Calculated properties

Compound  Space group  System  Functional  Result
Ag2TaNbO6  C2  -  SevenNet-0 (machine-learned potential)  shear modulus (Hill average) 15.71 GPa; Young's modulus (Hill average) 43.15 GPa; highest zone-centre vibration of the computed cell 739.8 cm⁻¹; Poisson's ratio (Hill average) 0.374; longitudinal speed of sound in a polycrystal 3.664 km/s; transverse speed of sound in a polycrystal 1.646 km/s
Hf2TiNbN4  Pmmm, No. 47  Ti(Nb)^{0} center, 32-atom cell  PBEsol  density of states within about 0.4 eV of the Fermi level 0.394 states/eV per atom